| Crystal | Symmetry | Method | Result |
|---|---|---|---|
| Tl2Bi2NpS6 | C2/m | r2SCAN+rVV10 | site moments (Np) 2.95 μB |
| Ca3(AsO4)2 | No. 166 | r2SCAN | elastic constant (C11) 159 GPa; elastic constant (C12) 61.7 GPa; elastic constant (C13) 73.7 GPa; elastic constant (C33) 254 GPa; elastic constant (C44) 3.5 GPa; elastic constant (C14) 8.9 GPa |
| CaFe(NO)(CN)5·4H2O | No. 2 | r2SCAN+rVV10 | electrons per atom (filled shells, Fe 3d) 6.6; band centre from the valence band top (filled shells, Fe 3d) -2.08 eV; electrons per atom (filled shells, C 2p) 2.5; band centre from the valence band top (filled shells, C 2p) -2.97 eV; electrons per atom (filled shells, O 2p) 4.8; band centre from the valence band top (filled shells, O 2p) -4.01 eV |
| Rb3KBr4 | Pm-3m | r2SCAN | r2SCAN gap without the coupling 4.99 eV |